- W2MoGeSi5 (Cm), -2% uniaxial strain along [010]: DFT-PBE longest Mo bond length in the first coordination shell 2.711 Å, average lateral strain 0.312 %
- ordered W₀.₅Mo₀.₅Te₂ (P2₁/m, #11), -1.2% uniaxial strain along [010]: r2SCAN+D3(BJ) longest Mo bond length in the first coordination shell 2.868 Å, average lateral strain 0.532 %
- HfMoO₅ (Pm, #6), -3% uniaxial strain along [100]: DFT-PBE longest Mo bond length in the first coordination shell 2.105 Å, average lateral strain 0.898 %
- MoN₂Nb (Imm2, #44): DFT-r2SCAN longest Mo bond length in the first coordination shell 2.211 Å
- MoSi₄Ti₃ (Pm, #6), +2% uniaxial strain along [010]: DFT-PBE longest Mo bond length in the first coordination shell 2.688 Å, average lateral strain -0.673 %
- Mo₂Re (Fmmm, #69), +2% biaxial strain in the (001) plane: DFT-PBEsol longest Mo bond length in the first coordination shell 2.748 Å, out-of-plane strain normal to (001) -1.849 %
- ordered CdW₀.₅Mo₀.₅O₄ (P2, #3), -2.4% uniaxial strain along [001]: DFT-PBEsol longest Mo bond length in the first coordination shell 1.895 Å, average lateral strain 0.920 %
- Mo₅Nb₂ (Fmmm, #69), -1% uniaxial strain along [100]: DFT-PBEsol longest Mo bond length in the first coordination shell 3.212 Å, average lateral strain 0.271 %
- AsMoP (Cm, #8), +1.6% uniaxial strain along [100]: DFT-r2SCAN longest Mo bond length in the first coordination shell 3.241 Å, average lateral strain -0.318 %
- ordered MoS₀.₂₅Se₁.₇₅ (Pm, #6), +2% uniaxial strain along [100]: r2SCAN+D3(BJ) longest Mo bond length in the first coordination shell 2.553 Å, average lateral strain -0.395 %
- NbMoO5 (Amm2): DFT-PBEsol longest Mo bond length in the first coordination shell 2.069 Å
- alpha-molybdic anhydride (Pnma, #62): rev-vdW-DF2 longest Mo bond length in the first coordination shell 1.947 Å
- ordered W₀.₅Mo₀.₅ (Cmme, #67), -2% biaxial strain in the (010) plane: DFT-PBE longest Mo bond length in the first coordination shell 2.763 Å, out-of-plane strain normal to (010) 1.804 %
- ordered MoS₀.₇₅Te₁.₂₅ (Pm, #6), +1.5% biaxial strain in the (001) plane: PBE+D3(BJ) longest Mo bond length in the first coordination shell 2.735 Å, out-of-plane strain normal to (001) -0.698 %
- B₂FeMo (Pmc2₁, #26), +1% biaxial strain in the (100) plane: DFT-PBEsol longest Mo bond length in the first coordination shell 2.353 Å, out-of-plane strain normal to (100) -0.737 %
- MoReS₃Se (Pmm2, #25): rev-vdW-DF2 longest Mo bond length in the first coordination shell 2.544 Å
- MoSe₈TaW₂ (Pmm2, #25), +1% biaxial strain in the (010) plane: PBE+D3(BJ) longest Mo bond length in the first coordination shell 2.549 Å, out-of-plane strain normal to (010) -0.349 %
- B₄CrMo₂Ti (Amm2, #38), -1% biaxial strain in the (100) plane: DFT-PBE longest Mo bond length in the first coordination shell 2.384 Å, out-of-plane strain normal to (100) 0.517 %
- B19 IrMo, +1% uniaxial strain along [010]: DFT-r2SCAN longest Mo bond length in the first coordination shell 2.804 Å, average lateral strain -0.215 %
- MoPt₂Si₃ (Pmc2₁, #26), -0.5% uniaxial strain along [001]: DFT-PBEsol longest Mo bond length in the first coordination shell 2.913 Å, average lateral strain 0.128 %
- Mo₂P₄TaW (Cm, #8), -1% biaxial strain in the (100) plane: DFT-PBE longest Mo bond length in the first coordination shell 2.501 Å, out-of-plane strain normal to (100) 0.546 %
- TiMo3Ge8 (Pm), -1% uniaxial strain along [100]: DFT-PBEsol longest Mo bond length in the first coordination shell 2.884 Å, average lateral strain 0.272 %
- Ge₈Mo₂NbW (Pmmm, #47), +1% uniaxial strain along [100]: DFT-PBEsol longest Mo bond length in the first coordination shell 2.768 Å, average lateral strain -0.276 %
- ordered W₀.₇₅Mo₀.₂₅S₂ (Pmm2, #25), -3.6% biaxial strain in the (010) plane: PBE+D3(BJ) longest Mo bond length in the first coordination shell 2.383 Å, out-of-plane strain normal to (010) 1.251 %